We ran HSE06 with spin–orbit coupling on the interface of In$_{0.125}$Al$_{0.5625}$Ga$_{0.3125}$As$_{0.9375}$P$_{0.0625}$ with AlGaAs (Al fraction 0.1875) on GaAs(001) and found that its conduction-band offset (Al$_{0.1875}$Ga$_{0.8125}$As minus In$_{0.125}$Al$_{0.5625}$Ga$_{0.3125}$As$_{0.9375}$P$_{0.0625}$) is -0.174 eV, its valence-band offset (In$_{0.125}$Al$_{0.5625}$Ga$_{0.3125}$As$_{0.9375}$P$_{0.0625}$ minus Al$_{0.1875}$Ga$_{0.8125}$As) is -0.189 eV, its calculated band gap of In$_{0.125}$Al$_{0.5625}$Ga$_{0.3125}$As$_{0.9375}$P$_{0.0625}$ is 1.90 eV and its calculated band gap of Al$_{0.1875}$Ga$_{0.8125}$As is 1.53 eV. We ran HSE06 with spin–orbit coupling on In0.375Ga0.625As0.4375P0.5625/AlAs on GaAs(110) and found that its conduction-band offset (AlAs minus In$_{0.375}$Ga$_{0.625}$As$_{0.4375}$P$_{0.5625}$) is 0.0906 eV, its valence-band offset (In$_{0.375}$Ga$_{0.625}$As$_{0.4375}$P$_{0.5625}$ minus AlAs) is 0.392 eV, its calculated band gap of In$_{0.375}$Ga$_{0.625}$As$_{0.4375}$P$_{0.5625}$ is 1.49 eV and its calculated band gap of AlAs is 1.97 eV. When the interface of CdMgSe (Cd fraction 0.0625) with In$_{0.5625}$Al$_{0.4375}$As$_{0.9375}$P$_{0.0625}$ on Cd$_{0.0625}$Mg$_{0.9375}$Se(110) is calculated with HSE06 with spin–orbit coupling (remark: this method failed a lab check: barrier for electrons), the conduction-band offset (In$_{0.5625}$Al$_{0.4375}$As$_{0.9375}$P$_{0.0625}$ minus Cd$_{0.0625}$Mg$_{0.9375}$Se) is -0.546 eV. We ran a dielectric-dependent hybrid with spin–orbit coupling on PbHfO3/BaSn0.5Ge0.5O3 on PbHf0.25Sn0.75O3(001) (remark: this method failed a lab check: barrier for electrons) and found that its conduction-band offset (BaSn$_{0.5}$Ge$_{0.5}$O$_3$ minus PbHfO$_3$) is -2.69 eV. We ran a dielectric-dependent hybrid with spin–orbit coupling on the interface of β-Al$_{0.25}$In$_{0.25}$Ga$_{1.5}$O$_3$ with β-Al$_{0.5}$In$_{0.25}$Ga$_{1.25}$O$_3$ on β-Ga$_2$O$_3$($\bar{2}$01) and found that its conduction-band offset (β-Al$_{0.5}$In$_{0.25}$Ga$_{1.25}$O$_3$ minus β-Al$_{0.25}$In$_{0.25}$Ga$_{1.5}$O$_3$) is 0.161 eV, its calculated band gap of β-Al$_{0.25}$In$_{0.25}$Ga$_{1.5}$O$_3$ is 5.05 eV and its calculated band gap of β-Al$_{0.5}$In$_{0.25}$Ga$_{1.25}$O$_3$ is 5.18 eV. When the interface of In$_{0.1875}$Ga$_{0.8125}$As$_{0.8125}$Sb$_{0.1875}$ with GaAs on Al$_{0.0625}$Ga$_{0.9375}$As(001) is calculated with HSE06 with spin–orbit coupling, the conduction-band offset (GaAs minus In$_{0.1875}$Ga$_{0.8125}$As$_{0.8125}$Sb$_{0.1875}$) is 0.146 eV, the valence-band offset (In$_{0.1875}$Ga$_{0.8125}$As$_{0.8125}$Sb$_{0.1875}$ minus GaAs) is 0.347 eV, the calculated band gap of In$_{0.1875}$Ga$_{0.8125}$As$_{0.8125}$Sb$_{0.1875}$ is 0.809 eV and the calculated band gap of GaAs is 1.30 eV. When the interface of LaScO$_3$ with LaAl$_{0.25}$Lu$_{0.75}$O$_3$ on BaSnO$_3$(001) is calculated with a dielectric-dependent hybrid with spin–orbit coupling (remark: this method failed a lab check: barrier for electrons), the conduction-band offset (LaAl$_{0.25}$Lu$_{0.75}$O$_3$ minus LaScO$_3$) is 0.657 eV. We ran HSE06 with spin–orbit coupling on In0.875Ga0.125P/InP on In0.875Ga0.125P(110) and found that its conduction-band offset (InP minus In$_{0.875}$Ga$_{0.125}$P) is 0.0209 eV, its valence-band offset (In$_{0.875}$Ga$_{0.125}$P minus InP) is -0.0466 eV, its calculated band gap of In$_{0.875}$Ga$_{0.125}$P is 1.44 eV and its calculated band gap of InP is 1.42 eV. We ran HSE06 with spin–orbit coupling on the interface of In$_{0.25}$Ga$_{0.75}$As$_{0.25}$Sb$_{0.75}$ with In$_{0.0625}$Ga$_{0.9375}$As$_{0.5}$Sb$_{0.5}$ on GaSb(001) and found that its conduction-band offset (In$_{0.0625}$Ga$_{0.9375}$As$_{0.5}$Sb$_{0.5}$ minus In$_{0.25}$Ga$_{0.75}$As$_{0.25}$Sb$_{0.75}$) is -0.126 eV, its valence-band offset (In$_{0.25}$Ga$_{0.75}$As$_{0.25}$Sb$_{0.75}$ minus In$_{0.0625}$Ga$_{0.9375}$As$_{0.5}$Sb$_{0.5}$) is 0.0479 eV, its calculated band gap of In$_{0.25}$Ga$_{0.75}$As$_{0.25}$Sb$_{0.75}$ is 0.323 eV and its calculated band gap of In$_{0.0625}$Ga$_{0.9375}$As$_{0.5}$Sb$_{0.5}$ is 0.244 eV. We ran HSE06 with spin–orbit coupling on the interface of InGaP (In fraction 0.625) with InAlP (In fraction 0.4375) on GaAs$_{0.75}$P$_{0.25}$(001) and found that its conduction-band offset (In$_{0.4375}$Al$_{0.5625}$P minus In$_{0.625}$Ga$_{0.375}$P) is 0.0560 eV, its valence-band offset (In$_{0.625}$Ga$_{0.375}$P minus In$_{0.4375}$Al$_{0.5625}$P) is 0.370 eV, its calculated band gap of In$_{0.625}$Ga$_{0.375}$P is 1.77 eV and its calculated band gap of In$_{0.4375}$Al$_{0.5625}$P is 2.20 eV. When the interface of SiGe (Ge fraction 0.25) with SiGe (Ge fraction 0.5) on Si$_{0.75}$Ge$_{0.25}$(001) is calculated with HSE06 with spin–orbit coupling, the conduction-band offset (Si$_{0.5}$Ge$_{0.5}$ minus Si$_{0.75}$Ge$_{0.25}$) is 0.136 eV, the valence-band offset (Si$_{0.75}$Ge$_{0.25}$ minus Si$_{0.5}$Ge$_{0.5}$) is -0.254 eV, the calculated band gap of Si$_{0.75}$Ge$_{0.25}$ is 1.02 eV and the calculated band gap of Si$_{0.5}$Ge$_{0.5}$ is 0.902 eV. We ran HSE06 with spin–orbit coupling on the interface of Ge with SiGe (Ge fraction 0.5) on Si$_{0.25}$Ge$_{0.75}$(001) and found that its conduction-band offset (Si$_{0.5}$Ge$_{0.5}$ minus Ge) is -0.293 eV, its valence-band offset (Ge minus Si$_{0.5}$Ge$_{0.5}$) is 0.415 eV, its calculated band gap of Ge is 0.704 eV and its calculated band gap of Si$_{0.5}$Ge$_{0.5}$ is 0.826 eV. When Ge/Si0.03125Ge0.96875 on Ge(001) is calculated with HSE06 with spin–orbit coupling, the conduction-band offset (Si$_{0.03125}$Ge$_{0.96875}$ minus Ge) is -0.00290 eV, the valence-band offset (Ge minus Si$_{0.03125}$Ge$_{0.96875}$) is 0.0199 eV, the calculated band gap of Ge is 0.716 eV and the calculated band gap of Si$_{0.03125}$Ge$_{0.96875}$ is 0.733 eV. We ran HSE06 with spin–orbit coupling on the interface of ZnSe with AlGaAs (Al fraction 0.9375) on Ge(110) (remark: this method failed a lab check: barrier for electrons) and found that its conduction-band offset (Al$_{0.9375}$Ga$_{0.0625}$As minus ZnSe) is 0.185 eV. When the interface of GaAs with In$_{0.25}$Al$_{0.3125}$Ga$_{0.4375}$As$_{0.375}$P$_{0.625}$ on GaAs(001) is calculated with HSE06 with spin–orbit coupling, the conduction-band offset (In$_{0.25}$Al$_{0.3125}$Ga$_{0.4375}$As$_{0.375}$P$_{0.625}$ minus GaAs) is 0.288 eV, the valence-band offset (GaAs minus In$_{0.25}$Al$_{0.3125}$Ga$_{0.4375}$As$_{0.375}$P$_{0.625}$) is 0.409 eV, the calculated band gap of GaAs is 1.30 eV and the calculated band gap of In$_{0.25}$Al$_{0.3125}$Ga$_{0.4375}$As$_{0.375}$P$_{0.625}$ is 2.00 eV. We ran HSE06 with spin–orbit coupling on GaAs/In0.0625Al0.9375As on GaAs(001) and found that its conduction-band offset (In$_{0.0625}$Al$_{0.9375}$As minus GaAs) is 0.116 eV, its valence-band offset (GaAs minus In$_{0.0625}$Al$_{0.9375}$As) is 0.497 eV, its calculated band gap of GaAs is 1.30 eV and its calculated band gap of In$_{0.0625}$Al$_{0.9375}$As is 1.92 eV. When the interface of SiGe (Ge fraction 0.1875) with Si on Si$_{0.75}$Ge$_{0.25}$(001) is calculated with HSE06 with spin–orbit coupling, the conduction-band offset (Si minus Si$_{0.8125}$Ge$_{0.1875}$) is -0.144 eV, the valence-band offset (Si$_{0.8125}$Ge$_{0.1875}$ minus Si) is 0.0982 eV, the calculated band gap of Si$_{0.8125}$Ge$_{0.1875}$ is 1.01 eV and the calculated band gap of Si is 0.961 eV. When the interface of InAlAs (In fraction 0.875) with InAlAs (In fraction 0.375) on In$_{0.875}$Al$_{0.125}$P(110) is calculated with HSE06 with spin–orbit coupling, the conduction-band offset (In$_{0.375}$Al$_{0.625}$As minus In$_{0.875}$Al$_{0.125}$As) is 0.635 eV, the valence-band offset (In$_{0.875}$Al$_{0.125}$As minus In$_{0.375}$Al$_{0.625}$As) is 0.448 eV, the calculated band gap of In$_{0.875}$Al$_{0.125}$As is 0.622 eV and the calculated band gap of In$_{0.375}$Al$_{0.625}$As is 1.70 eV. When the interface of β-Al$_{1.25}$In$_{0.25}$Ga$_{0.5}$O$_3$ with β-Ga$_2$O$_3$ on β-AlGaO$_3$(010) is calculated with a dielectric-dependent hybrid with spin–orbit coupling, the conduction-band offset (β-Ga$_2$O$_3$ minus β-Al$_{1.25}$In$_{0.25}$Ga$_{0.5}$O$_3$) is -0.747 eV, the calculated band gap of β-Al$_{1.25}$In$_{0.25}$Ga$_{0.5}$O$_3$ is 6.11 eV and the calculated band gap of β-Ga$_2$O$_3$ is 5.23 eV. When GaN/Al0.5625Ga0.4375N on GaN(0001) is calculated with HSE06 with spin–orbit coupling, the conduction-band offset (Al$_{0.5625}$Ga$_{0.4375}$N minus GaN) is 0.648 eV, the calculated band gap of GaN is 3.22 eV and the calculated band gap of Al$_{0.5625}$Ga$_{0.4375}$N is 4.22 eV. When the interface of Si$_{0.28125}$Ge$_{0.6875}$Sn$_{0.03125}$ with SiGe (Ge fraction 0.28125) on Si$_{0.75}$Ge$_{0.25}$(001) is calculated with HSE06 with spin–orbit coupling, the conduction-band offset (Si$_{0.71875}$Ge$_{0.28125}$ minus Si$_{0.28125}$Ge$_{0.6875}$Sn$_{0.03125}$) is -0.162 eV, the valence-band offset (Si$_{0.28125}$Ge$_{0.6875}$Sn$_{0.03125}$ minus Si$_{0.71875}$Ge$_{0.28125}$) is 0.528 eV, the calculated band gap of Si$_{0.28125}$Ge$_{0.6875}$Sn$_{0.03125}$ is 0.650 eV and the calculated band gap of Si$_{0.71875}$Ge$_{0.28125}$ is 1.02 eV. When the interface of SiGe (Ge fraction 0.5625) with SiGe (Ge fraction 0.375) on Si$_{0.4375}$Ge$_{0.5625}$(001) is calculated with HSE06 with spin–orbit coupling, the conduction-band offset (Si$_{0.625}$Ge$_{0.375}$ minus Si$_{0.4375}$Ge$_{0.5625}$) is -0.192 eV, the valence-band offset (Si$_{0.4375}$Ge$_{0.5625}$ minus Si$_{0.625}$Ge$_{0.375}$) is 0.115 eV, the calculated band gap of Si$_{0.4375}$Ge$_{0.5625}$ is 0.958 eV and the calculated band gap of Si$_{0.625}$Ge$_{0.375}$ is 0.880 eV. We ran HSE06 with spin–orbit coupling on the interface of ZnS with MgS on ZnS$_{0.5}$Se$_{0.5}$(001) and found that its conduction-band offset (MgS minus ZnS) is 0.328 eV, its valence-band offset (ZnS minus MgS) is 1.04 eV, its calculated band gap of ZnS is 3.18 eV and its calculated band gap of MgS is 4.55 eV. When the interface of SiSn (Sn fraction 0.03125) with SiGe (Ge fraction 0.1875) on Ge(110) is calculated with HSE06 with spin–orbit coupling, the conduction-band offset (Si$_{0.8125}$Ge$_{0.1875}$ minus Si$_{0.96875}$Sn$_{0.03125}$) is 0.0802 eV, the valence-band offset (Si$_{0.96875}$Sn$_{0.03125}$ minus Si$_{0.8125}$Ge$_{0.1875}$) is -0.0428 eV, the calculated band gap of Si$_{0.96875}$Sn$_{0.03125}$ is 0.800 eV and the calculated band gap of Si$_{0.8125}$Ge$_{0.1875}$ is 0.838 eV. When the interface of Al$_{0.125}$Ga$_{0.875}$As$_{0.375}$P$_{0.625}$ with GaP on Al$_{0.1875}$Ga$_{0.8125}$P(001) is calculated with HSE06 with spin–orbit coupling, the conduction-band offset (GaP minus Al$_{0.125}$Ga$_{0.875}$As$_{0.375}$P$_{0.625}$) is 0.0563 eV, the valence-band offset (Al$_{0.125}$Ga$_{0.875}$As$_{0.375}$P$_{0.625}$ minus GaP) is 0.237 eV, the calculated band gap of Al$_{0.125}$Ga$_{0.875}$As$_{0.375}$P$_{0.625}$ is 1.91 eV and the calculated band gap of GaP is 2.21 eV. When Al0.8125Ga0.1875As/Al0.375Ga0.625As on AlAs0.9375P0.0625(110) is calculated with HSE06 with spin–orbit coupling, the conduction-band offset (Al$_{0.375}$Ga$_{0.625}$As minus Al$_{0.8125}$Ga$_{0.1875}$As) is 0.0979 eV, the valence-band offset (Al$_{0.8125}$Ga$_{0.1875}$As minus Al$_{0.375}$Ga$_{0.625}$As) is -0.253 eV, the calculated band gap of Al$_{0.8125}$Ga$_{0.1875}$As is 1.96 eV and the calculated band gap of Al$_{0.375}$Ga$_{0.625}$As is 1.81 eV. We ran HSE06 with spin–orbit coupling on the interface of AlAs with InAlP (In fraction 0.4375) on AlAs$_{0.875}$P$_{0.125}$(001) and found that its conduction-band offset (In$_{0.4375}$Al$_{0.5625}$P minus AlAs) is -0.0364 eV, its valence-band offset (AlAs minus In$_{0.4375}$Al$_{0.5625}$P) is 0.265 eV, its calculated band gap of AlAs is 1.95 eV and its calculated band gap of In$_{0.4375}$Al$_{0.5625}$P is 2.18 eV. We ran a dielectric-dependent hybrid with spin–orbit coupling on the interface of LaScO$_3$ with CaZr$_{0.75}$Ti$_{0.25}$O$_3$ on LaScO$_3$(001) (remark: this method failed a lab check: barrier for electrons) and found that its conduction-band offset (CaZr$_{0.75}$Ti$_{0.25}$O$_3$ minus LaScO$_3$) is -1.61 eV. We ran HSE06 with spin–orbit coupling on the interface of AlP with AlAs on AlAs$_{0.25}$P$_{0.75}$(001) and found that its conduction-band offset (AlAs minus AlP) is 0.211 eV, its valence-band offset (AlP minus AlAs) is -0.613 eV, its calculated band gap of AlP is 2.15 eV and its calculated band gap of AlAs is 1.75 eV. When the interface of InGaAs (In fraction 0.4375) with InAlAs (In fraction 0.1875) on In$_{0.125}$Ga$_{0.875}$As(001) is calculated with HSE06 with spin–orbit coupling, the conduction-band offset (In$_{0.1875}$Al$_{0.8125}$As minus In$_{0.4375}$Ga$_{0.5625}$As) is 0.621 eV, the valence-band offset (In$_{0.4375}$Ga$_{0.5625}$As minus In$_{0.1875}$Al$_{0.8125}$As) is 0.543 eV, the calculated band gap of In$_{0.4375}$Ga$_{0.5625}$As is 0.768 eV and the calculated band gap of In$_{0.1875}$Al$_{0.8125}$As is 1.93 eV. When β-Al0.25In0.25Ga1.5O3/β-AlIn0.5Ga0.5O3 on β-AlIn0.5Ga0.5O3(001) is calculated with a dielectric-dependent hybrid with spin–orbit coupling, the conduction-band offset (β-AlIn$_{0.5}$Ga$_{0.5}$O$_3$ minus β-Al$_{0.25}$In$_{0.25}$Ga$_{1.5}$O$_3$) is 0.157 eV, the calculated band gap of β-Al$_{0.25}$In$_{0.25}$Ga$_{1.5}$O$_3$ is 4.93 eV and the calculated band gap of β-AlIn$_{0.5}$Ga$_{0.5}$O$_3$ is 5.13 eV. When β-In0.25Ga1.75O3/β-In0.5Ga1.5O3 on β-In0.25Ga1.75O3(001) is calculated with a dielectric-dependent hybrid with spin–orbit coupling, the conduction-band offset (β-In$_{0.5}$Ga$_{1.5}$O$_3$ minus β-In$_{0.25}$Ga$_{1.75}$O$_3$) is -0.127 eV, the calculated band gap of β-In$_{0.25}$Ga$_{1.75}$O$_3$ is 4.74 eV and the calculated band gap of β-In$_{0.5}$Ga$_{1.5}$O$_3$ is 4.56 eV.